| Formula | System | Method | Remark | log10 of the site-normalized net reaction rate in s⁻¹ at 250 °C, with competing channels neglected | log10 of the site-normalized net reaction rate in s⁻¹ at 400 °C, with competing channels neglected | log10 of the site-normalized net reaction rate in s⁻¹ at 550 °C, with competing channels neglected |
|---|---|---|---|---|---|---|
| a-SiO2 with a surface OH coverage of 4.1 per nm² | reaction O-H* + MoCl5 → O-MoCl4* + HCl at a full inhibitor layer of trimethoxy(propyl)silane (bound by Si(nPr)(OMe)3 + H* → SiC5H13O2* + CH4O; 2.8 per nm²), supercell area 1.45 nm², p_gas = 10 Pa | transition-state theory on r2SCAN+rVV10 | not checked against measurements; a higher saddle may lie on the way; one patch of a glass that a learned potential made; the slab has a lower form; with estimated vibrations | -24.5 | -19.2 | -15.8 |